A Zn atom (with a share of the trapped electrons; neighbours O at 1.96, 2.06 and 2.12 Å; nearest metal Ga at 2.55 Å; 1.65 Å from the defect) at an O vacancy (charge 0; the missing O was bonded to 2 In, 1 Ga and 1 Zn; nearest metals Ga at 1.4 Å, Zn at 1.6 Å, In at 2.5 Å, In at 2.9 Å and Ga at 3.1 Å) in amorphous InGaZnO4 of low density (5.53 g/cm³) was studied in LAK on r²SCAN geometries (remark: such values missed their lab check; a learned potential made the glass), where its nuclear quadrupole coupling constant C_Q of ⁶⁷Zn equals 18.9 MHz and its η (EFG) equals 0.73.